Computed values

| Compound | Space group | Case | Theory | Result |
|---|---|---|---|---|
| MgBi2Te4 | R-3m | nanosheet, 1 ML | HSE06+D3 | theoretical minimum direct band gap 1.888 eV; harmonic mean of the directional hole effective masses 0.415 m_0 |
| Y3Ag2In | P4/mmm | (101) face, 13.7 Å thick film | DFT (LDA) | theoretical band gap 0.0 eV |
| ZnBi2F12 | - | nanosheet | HISS | electron affinity 7.2 eV |
| Hf5Sn4 | P63/mcm | Ga substituting for Sn (8-fold site), 1 in 16 | DFT (r2SCAN) | substitution energy -0.9 eV |